First-principles data

- Ta-W-Cr compound TaWCr2 in No. 123, hafnium substitutional on tantalum, 25% Hf doping: LDA density of states within about 0.4 eV of the Fermi energy 0.747 states/eV per atom
- tantalum nickel germanide TaNiGe in No. 62, (0 0 1) face, film 7.1 angstroms in thickness: HSE density of states within about 0.2 eV of the Fermi energy 0.502 states/eV per atom
- Ir-Rh compound Ir2Rh7 in No. 162, (11-20) face, film 4.6 angstroms in thickness: GGA-PBEsol computed energy band gap 0.00 eV
- molybdenum phosphide MoP2 in No. 36, palladium substitutional on molybdenum, substituted fraction x = 1/12: HSE density of states within about 0.4 eV of the Fermi energy 0.131 states/eV per atom
- Ti-Ni-Al compound TiNiAl2 in No. 156, gold substitutional on nickel, substituted fraction x = 1/9: SevenNet-0 (machine-learned potential) energy of substitution -0.07 eV
- Li8N2Te in No. 109, bromine substitutional on tellurium, substituted fraction x = 1/4: HSE (remark: doubtful: a hybrid seldom loses a moment, so this one has probably kept a false state from its start) computed maximum gap around the Fermi energy 2.388 eV, computed gap between the highest occupied and lowest unoccupied levels 0.000 eV, net spin magnetisation per cell 0.000 μB, maximum atom-resolved spin moment 0.000 μB
- (1 0 1)-oriented ordered IrIn0.2Al0.8 surface in No. 123, film 8.8 angstroms in thickness: optPBE-vdW (remark: doubtful: it includes the strain energy of another functional's geometry) surface formation energy 2.47 J/m²
- ordered PtS1.5Te0.5 in No. 6: SOGGA computed energy band gap 0.00 eV
- lithium gadolinium sulfide LiGdS2 in No. 166: HSE computed energy band gap 2.47 eV
- magnesium manganese nitride Mg3MnN3 in No. 143, neutral manganese-on-magnesium antisite, supercell size: 42 atoms: PBEsol+DMFT largest lasting magnetic moment of any d shell in the paramagnetic regime 4.139 μB, largest instantaneous d-shell magnetic moment 4.252 μB
- magnesium zinc oxide Mg2ZnO3 in No. 123, bismuth substitutional on zinc, substituted fraction x = 1/8: r²SCAN energy of substitution 6.07 eV
- scandium titanium arsenide Sc2TiAs3 in No. 139, (1 1 0) face, film 5.3 angstroms in thickness: HSE density of states within about 0.2 eV of the Fermi energy 0.190 states/eV per atom
- CuAgSiSSe2 in P21: HSE V/N 21.6 Å^3/atom
- Ba-Mg-Au compound BaMgAu in No. 129, (1 0 0) face, film 13.4 angstroms in thickness: HSEsol computed energy band gap 0.00 eV
- Sr2YCu3O6, (101) film, about 11 Å thick (on the ordered crystal's own axes), with Zn for the outermost Cu: HSE12 computed energy band gap 0.00 eV
- Ta-Mn-Ir compound TaMnIr2 in No. 123, neutral tantalum-on-manganese antisite, supercell size: 32 atoms: GGA-PBEsol density of states within about 0.4 eV of the Fermi energy 0.720 states/eV per atom, spin polarization near EF -21.36 %, net spin magnetisation per cell 11.15 μB, maximum atom-resolved spin moment 2.076 μB
- strontium indium nitride SrIn2N2 in No. 194: HSE computed Eg (direct) 1.118 eV
- Pd-Au-Al compound PdAu4Al in No. 38, (0 1 0) face, film 4.0 angstroms in thickness: GGA-PBEsol workfunction 4.99 eV
- zirconium silicide Zr2Si in No. 140, niobium substitutional on zirconium, substituted fraction x = 1/16: PET-OMAD-S (machine-learned potential) energy of substitution 0.41 eV
- (11-20)-oriented RbBrF6 surface in No. 166, film 7.8 angstroms in thickness: TASK CBM depth below vacuum 3.55 eV
- Ga3SeS2 in No. 8, atomically thin sheet, 2-layer stack: r2SCAN+D3(BJ) cleaving energy 0.29 J/m²
- La2Pt8P in Cm, neutral La-on-Pt antisite (site 2 of 5), 33-atom cell: r²SCAN maximum change in position of a host atom 0.773 angstrom
- ZrCo4Ge6 in I-42m, (100) surface, 9.2 Å film: r2SCAN+rVV10 density of states within about 0.2 eV of the Fermi energy 0.581 states/eV per atom
- Ca-Ru-Ga compound CaRuGa2 in No. 62, (1 0 0) face, film 3.7 angstroms in thickness: GGA-PBEsol surface formation energy 1.35 J/m²